Computed values

## initially bare amorphous HfO2, then modified (O replaced by 2 Br: 0.8 per nm²), recoil ejection of HfBr from the surface, kick along the outward normal to the group HfBr as a whole with ligands that it shared with its neighbours, which has 5 Hf-O and 1 Br-Hf bonds to the surface and whose Hf lies 1.65 Å below the highest atom, 1.19 nm² cell at 0 K
r²SCAN results
remark: a learned potential made the glass
pre-kick mean Hf-O bond length to the surface: 2.10 Å
Br–Hf distance (bond to the surface, before recoil): 2.80 Å
length of the group's internal Hf-Br bond before the kick: 2.70 Å
total QTAIM charge of the group prior to recoil: 1.89 e
atoms-in-molecules (AIM) charge on the kicked Hf before the impulse: 2.53 e
mean partial charge from Bader analysis on the hafnium attached to it before momentum transfer: 2.61 e

## α-cristobalite SiO2(101) with a single-silanol density of 4.9 nm⁻², band of the Si-O stretch of OH bonded to Si and Sn (one mode per cell) at the reacting site after the step Sn-O-H* + HfCl4 → Sn-O-HfCl3* + HCl (earlier: SnCl4 binds at O-H and loses Cl as HCl, then H2O replaces the grafted group's Cl with OH, releasing HCl (three times)), simulation cell of 1.6 nm²
rev-vdW-DF2 results
remark: such values missed their lab check in r2SCAN+rVV10; the product may have lower forms; less sure, as it couples to atoms that were held
harm. freq.: 776 1/cm